First-principles data

[RPBE-D3//r²SCAN+rVV10] β-phase Si3N4(0001) with 6.0 OH and 6.0 NH per square nanometre and HCl adsorbed on it, adsorbed as the whole molecule, 0.67 per square nanometre (remark: not checked against measurements; the surface is metastable, as it has a lower form): adsorption energy (negative if bound) = -0.29 eV
[HSE06-D3//r²SCAN+rVV10] SiMe3(NHSiMe3) adsorbed on Ge(100)-(2×1), with one H on each dimer atom, adsorbed as the whole molecule, 0.78 per square nanometre (remark: not checked against measurements): adsorption energy (negative if bound) = -0.70 eV
[CCSD(T)-corrected RPA+rSE//r²SCAN+rVV10] pyridine adsorbed on dried amorphous SiO2, with strained, exposed Si and 1.4 free OH per nm², adsorbed as the whole molecule, 0.69 per square nanometre (remark: this method missed its lab check; one small patch, and a learned potential made the glass; the surface is metastable, as it has a lower form): adsorption energy (negative if bound) = -1.83 eV
[ωB97M-V//r²SCAN+rVV10] SiCl4/a-Si2N2O (surface groups per nm²: 1.7 NH2, 3.4 OH, 3.4 NH), adsorbed as the whole molecule, 0.85 per square nanometre (remark: not checked against measurements; one small patch, and a learned potential made the glass; the surface is metastable, as it has a lower form): adsorption energy (negative if bound) = -0.50 eV
[r²SCAN+rVV10//rev-vdW-DF2] cyclo[C(CH2CH3)CH2CH2CHCHCH] surface species on ruthenium (0001) (remark: the same calculation in rev-vdW-DF2 missed its lab check): adsorption energy E_ads (negative = bound) = -2.98 eV, E_f (vs. CH4(g), H2(g)) = 5.65 eV
[vdW-DF2] CO on the (0001) surface of θ-TaN with a full NH layer in the positions of the next N, adsorbed as the whole molecule, 1.12 per square nanometre (remark: not checked against measurements; an idealized termination; a bond of the surface opens): adsorption energy (negative if bound) = -0.17 eV
[rev-vdW-DF2] AlH2(Me-amd) on Al/Co-terminated CoAl(110), Me-amd: N,N'-dimethylacetamidinate (remark: this method missed its lab check): adsorption energy E_ads (negative = bound) = -3.72 eV, formation energy (reference phases: Al(s), CH4(g), NH3(g), H2(g)) = 0.39 eV
[optB88-vdW//rev-vdW-DF2] CN-precovered Mo(110) (4.5 CN per nm²) with adsorbed C6H6, simulation cell of 1.12 nm² in the surface plane (remark: the same calculation in rev-vdW-DF2 missed its lab check on clean surfaces; the layer rearranges into a higher form than its reference, and a lower one may exist): adsorption energy E_ads (negative = bound) = -1.60 eV, ΔE_ads relative to the clean surface (positive = weaker adsorption) = 0.72 eV
[RPA@PBEsol//r²SCAN+rVV10] RuO4 adsorbed on hydroxylated monoclinic HfO2(-111), with 2.3 terminal OH, 2.3 bridging OH and 2.3 H2O per nm², coverage 0.76 per nm², intact (remark: not checked against measurements; a bond of the surface opens): adsorption energy (negative if bound) = -0.64 eV
[r²SCAN+rVV10] SiH4 adsorbed at the bare (101) facet of anatase-phase TiO2, adsorbed as the whole molecule, 0.86 per square nanometre (remark: not checked against measurements): adsorption energy (negative if bound) = -0.34 eV
[rev-vdW-DF2//r²SCAN+rVV10] AlCl3 on an unsupported h-BN monolayer, adsorbed as the whole molecule, 0.74 per square nanometre (remark: not checked against measurements; counts from the monomer, though the vapour can be largely dimers): adsorption energy (negative if bound) = -0.71 eV
[rev-vdW-DF2//r²SCAN+rVV10] H2S on OH/H-terminated Si(100)-(2×1), one of each per dimer, with the OH groups all on one side of the dimer row, adsorbed as the whole molecule, 0.85 per square nanometre (remark: not checked against measurements): adsorption energy (negative if bound) = -0.42 eV
[HSE06-D3//r²SCAN+rVV10] SO2 adsorbate on a hydroxylated monoclinic ZrO2(-111) surface with a bridging OH coverage of 4.5 per nm², adsorbed as the whole molecule, 0.75 per square nanometre (remark: not checked against measurements; a bond of the surface opens): adsorption energy (negative if bound) = -2.05 eV
[rev-vdW-DF2] NH-precovered Ir(111) (5.8 NH per nm²) with adsorbed NH3, simulation cell of 1.03 nm² in the surface plane (remark: this method missed its lab check on clean surfaces): adsorption energy E_ads (negative = bound) = -0.66 eV, ΔE_ads relative to the clean surface (positive = weaker adsorption) = 0.65 eV
[r²SCAN+rVV10] CF adsorbed on hydroxylated α-Al2O3(0001), with 15.3 bridging OH per nm², coverage 0.73 per nm², intact (remark: not checked against measurements): adsorption energy (negative if bound) = -1.12 eV
[ωB97M-V//r²SCAN+rVV10] H2O on a fluorinated β-Ga2O3(010) slab with 2.9 terminal and 8.7 bridging F per square nanometre, adsorbed as the whole molecule, 0.73 per square nanometre (remark: not checked against measurements; the surface is metastable, as it has a lower form): adsorption energy (negative if bound) = -1.61 eV